Within DFT-HSE06, Mg substituting for Zr neighboring N substituting for O in baddeleyite (O₂Zr) (charge 0, spin 1/2, on the O site with 3 Zr at a mean 2.09 Å, about C1 symmetry, nucleus: Zr with 6 O at 2.11 to 2.22 Å and 1 N at 2.24 Å, 2.24 Å from the atom with the most spin) (remark: the isotropic part is numerically unsure by about 3 MHz; the isotropic part lacks core polarization) is found to have a smallest-magnitude principal value of the ⁹¹Zr hyperfine tensor of 13.9 MHz, a ⁹¹Zr principal hyperfine coupling constant of intermediate magnitude of 14.8 MHz and an A(⁹¹Zr) principal value (largest in magnitude) of 16.5 MHz.